{"compound": "scheelite-type BaWO4", "space_group": "I4_1/a", "method": "DFT (r2SCAN)", "bandgap temperature coefficient dE_g/dT at room temperature [meV/K]": -1.56, "band gap ZPR [meV]": -658, "band gap renormalization at room temperature [meV]": -958, "band gap shift ΔEg at room temperature relative to 0 K [meV]": -300, "average electronic dielectric constant": 3.30}
{"compound": "perovskite YGaO3", "method": "DFT (r2SCAN)", "bandgap temperature coefficient dE_g/dT at room temperature [meV/K]": -0.97, "band gap ZPR [meV]": -569, "band gap renormalization at room temperature [meV]": -718, "band gap shift ΔEg at room temperature relative to 0 K [meV]": -149, "average electronic dielectric constant": 4.20}
{"compound": "calcium aluminum antimonide Ca5Al2Sb6", "space_group": "Pbam", "method": "DFT (r2SCAN)", "thermal-expansion term (dE_g/dT)_TE at room temperature [meV/K]": 0.03, "lattice expansion contribution to the zero-point renormalization of the band gap [meV]": 5, "lattice-expansion term of the band-gap renormalisation at room temperature [meV]": 13}
{"compound": "Cu2InBS4", "space_group": "I-4", "method": "DFT (r2SCAN)", "thermal-expansion term (dE_g/dT)_TE at room temperature [meV/K]": -0.13, "lattice expansion contribution to the zero-point renormalization of the band gap [meV]": -38, "lattice-expansion term of the band-gap renormalisation at room temperature [meV]": -60}